Simulation summary

cubic Au6BBi2 (Fm-3m), using the Pd6BBi2 cell parameters
functional: DFT (PBEsol)
electronic density of states near the Fermi level (within about 0.2 eV): 0.329 states/eV per atom

orthorhombic Ba2ZnAl (Imm2)
functional: N12
V/N: 30.9 Å3/atom

Cs4Au2PSb (Amm2)
functional: r2SCAN meta-GGA
vt (polycrystal): 0.939 km s⁻¹
Debye temperature ΘD from the average sound velocity: 92.83 K

double perovskite La2ZnPtO6
functional: DFT (PBEsol)
V/N: 12.5 Å3/atom

Mg2Ge (P-62m)
functional: DFT-LDA
V/N: 19.4 Å3/atom

hexagonal IrPb (P63/mmc)
functional: DFT (PBEsol)
formation energy from the elements: 0.27 eV atom⁻¹

tetragonal Cs2PbF2I4 (I4/mmm)
functional: DFT (PBEsol)
remark: doubtful: the gap is so narrow that the bands may be inverted
effective mass of electrons: 0.34 m_0

monoclinic Co3Ni3Sn2 (Pm)
functional: MACE-MPA-0 (machine-learned potential)
formation energy from the elements: -0.03 eV atom⁻¹

HfWZr2Si4 (Pmm2)
functional: HSE06 hybrid DFT
lowest Γ-point phonon frequency excluding acoustic modes (imaginary reported as negative): 39.60 cm-1

simple cubic silicon, +0.75% equibiaxial strain in (001)
functional: AM05
computed electronic band gap: 0.00 eV
expt.: unstrained Si (phase not stated): band gap = 1.12 eV (near room temperature)

ZnAu2Ga (P63/mmc), at 2.5 GPa
functional: r2SCAN meta-GGA
V/N: 17.1 Å3/atom

trigonal AuSnBi (P3m1)
functional: WC
electronic density of states near the Fermi level (within about 0.2 eV): 0.460 states/eV per atom
Fermi velocity averaged over the Fermi surface: 10.96 10⁵ m/s

tetragonal TiZnCd2 (P4/mmm), using the TiZnIn2 cell parameters
functional: DFT (PBEsol)
mean nearest-neighbour distance: 2.935 Å
Cd-site bond length averaged over the 12 nearest neighbours: 2.949 Å

monoclinic Ag3CoCu6Al2 (Cm)
functional: r2SCAN+rVV10
net magnetic moment μ: 0.16 μB/atom

cubic PtIn7 (Fm-3m)
functional: rMS-RPBEl
electronic density of states near the Fermi level (within about 0.2 eV): 0.501 states/eV per atom

rhombohedral Sc2MnTiO6 (R3)
functional: PET-OMat-S (machine-learned potential)
elastic modulus C44: 64.66 GPa
νH: 0.310
polycrystalline longitudinal sound velocity: 7.742 km s⁻¹
vt (polycrystal): 4.060 km s⁻¹
Debye temperature ΘD from the average sound velocity: 597.1 K